Simulation summary

Formula & Symmetry & System & Method & Remark & Result & measured \\
\hline
tetragonal Pb₂TiSnO₆ & I4mm & point defect Oᵢ⁰, 30-atom cell, from the pure elements & GGA-PBEsol & - & E_f 3.5 eV & - \\
monoclinic CuTe₂I & P2₁/c & (110)-oriented surface, 8.0 Å film & TPSS & doubtful: it includes the strain energy of another functional's geometry & surface energy γ 0.2 J/m² & - \\
cubic CoFe & Pm-3m & - & GGA-PBE & doubtful & density of states within about 0.2 eV of the Fermi energy 3.305 states/eV per atom; mean Fermi speed 1.637 10⁵ m/s & - \\
orthorhombic TiPtSi & Pnma & (010)-oriented surface, 7.6 Å film & GGA-PBE & doubtful: it includes the strain energy of another functional's geometry & surface energy γ 2.2 J/m² & - \\
α-GeTe & R3m & (11-20)-oriented surface, 16.6 Å film & HSEsol & - & IP 4.9 eV & - \\
Pt & Fm-3m & (001) surface, 9.9 Å film & r2SCAN+SOC & - & surface energy γ 2.1 J/m² & Pt (Fm-3m): mean surface energy 2.28 J/m² (solid at melting point) \\
orthorhombic HfZr₂TiN₄ & Pmm2 & point defect Bi_Zr (site 2 of 2), 25% Bi & DFT-LDA & - & density of states within about 0.4 eV of the Fermi energy 0.395 states/eV per atom & - \\
ZrTaC2 & R-3m & (11-20) surface, 9.6 Å film & GGA-PBE & doubtful: it includes the strain energy of another functional's geometry & surface energy γ 3.3 J/m² & - \\